First-principles data

ZnHf2N (space group R-3m) by PET-OMAD-S (machine-learned potential) => V/N 15.0 Å³/atom
InAgPt2 (space group P4/mmm) by SCAN => density of states within about 0.4 eV of the Fermi energy 0.267 states/eV per atom
CdBr2, sheet, two layers, turned 180°, Br over Cd by LDA => VBM depth below vacuum 7.25 eV
ordered CaZn0.5Cd0.5P (space group Cm), 1/1 SL by optB88-vdW (remark: doubtful: it includes the strain energy of another functional's geometry) => E_f -0.81 eV/atom
Pt3Ni3Mo2 (space group R-3m), 1/1 SL by HSE06 (remark: doubtful) => magnetic moment 0.79 μ_B/atom
Heusler Co2FeSi by r2SCAN-L => magnetic moment 1.41 μ_B/atom; vs observed: saturation moment per atom 1.5 μB (L2_1, ordered bulk samples)
V4AlInC2 (space group P-6m2), 1 + 1 superlattice by PET-MAD-S 1.6 (machine-learned potential) => V/N 12.6 Å³/atom
UPS (space group P4/nmm) by HSE12s => maximum spin magnetic moment on a single atom 2.009 μB; vs observed: ordered moment 1.6 μB (ZrSiS type, for U)
CrMnWReTa4 (space group Pm), 2/2 SL by HISS+SOC => density of states within about 0.4 eV of the Fermi energy 0.381 states/eV per atom
Ag2CsBrCl2 (space group Cmcm) by r2SCAN => V/N 32.0 Å³/atom
ReMnNd2Ge2 (space group P-4m2), 1/1 SL by r2SCAN (remark: doubtful: the cell isn't fully relaxed) => density of states within about 0.4 eV of the Fermi energy 0.925 states/eV per atom, spin polarization ratio near the Fermi energy 34.25 %, maximum spin magnetic moment on a single atom 3.507 μB
Co2NiFeZr8 (space group P4212), 2/2 SL by r2SCAN => calculated density 7.227 g/cc, average distance from each atom to its closest neighbor 2.696 Å, a-axis length 6.309 Å, cell length c 11.11 Å, avg. distance from Fe to its 10 NNs 2.729 Å, avg. distance from Ni to its 10 NNs 2.723 Å
AlNiCoTa (space group P3m1), 3/3 SL by PBEsol+DMFT => maximum dynamically screened moment of a d shell in the paramagnetic state 0.524 μB, instantaneous d-shell moment (maximum over sites) 1.467 μB, quasiparticle mass enhancement 1/Z 1.638
Co4NiAg (space group Amm2) by rMS-RPBEl (remark: doubtful: it includes the strain energy of another functional's geometry) => E_f 0.17 eV/atom
FeCrGe2 (space group Fm-3m) by MACE-MPA-0 (machine-learned potential) => E_f 0.16 eV/atom
CsRb3Pt2Bi2Sb2 (space group Cm), 2 + 2 superlattice by HSE06 => calculated E_gap 1.00 eV
LaAlTeSe (space group P1), 2 + 2 superlattice by r2SCAN => bulk modulus B 55 GPa
Co4AlNb (space group Pmma), 2/2 SL by LDA => density of states within about 0.4 eV of the Fermi energy 1.446 states/eV per atom, spin polarization ratio near the Fermi energy -15.90 %, maximum spin magnetic moment on a single atom 0.484 μB
PtFe2Ta (space group P4/mmm) by LDA => density of states within about 0.4 eV of the Fermi energy 0.969 states/eV per atom, spin polarization ratio near the Fermi energy -44.43 %, maximum spin magnetic moment on a single atom 1.473 μB
Zr4Ni (space group I4/m) by BEEF-vdW => V/N 20.5 Å³/atom
TiMnCo4Sn2 (space group P4/mmm), 1 + 1 superlattice by PBEsol => density of states within about 0.4 eV of the Fermi energy 0.518 states/eV per atom, spin polarization ratio near the Fermi energy 26.04 %, maximum spin magnetic moment on a single atom 3.299 μB
B19 TiAu (space group Pmma) by HSEsol => calculated E_gap 0.00 eV
RuFeN4 (space group P21212), 2/2 SL by LDA => calculated E_gap 0.00 eV
Rh2MnY2 (space group Immm) by r2SCAN => magnetic moment 0.87 μ_B/atom
chromium thiochloride (CrSCl), isolated sheet by TM => magnetic moment 1.00 μ_B/atom
YRh (space group P63/mmc) by r2SCAN => calculated E_gap 0.00 eV
CdHgTe2 (space group P4/nmm), 2 + 2 superlattice by r2SCAN => density of states within about 0.4 eV of the Fermi energy 0.509 states/eV per atom
GaTiSc (space group P4/nmm) by PET-OMat-S (machine-learned potential) => stiffness matrix element C44 39.15 GPa, highest Γ-point phonon frequency of the simulation cell 258.5 cm^-1, Poisson's ratio from the Hill-averaged bulk and shear moduli 0.325
ordered IrSn0.5Ge0.5 (space group P-6m2), 1/1 SL by r2SCAN => calculated E_gap 0.00 eV
CuBaSb (space group P63/mmc) by PBEsol+D3(BJ) => E_f -0.69 eV/atom
RhSnS (space group P21/c) by r2SCAN => calculated E_gap 0.26 eV
PtPdB (space group P2/m), 2/2 SL by r2SCAN => density of states within about 0.4 eV of the Fermi energy 0.249 states/eV per atom, Hill-averaged shear modulus G_H 49.41 GPa, E_VRH 137.2 GPa, Poisson's ratio from the Hill-averaged bulk and shear moduli 0.388, longitudinal wave velocity of the polycrystalline aggregate 4.499 km s⁻¹, polycrystalline shear wave velocity 1.922 km s⁻¹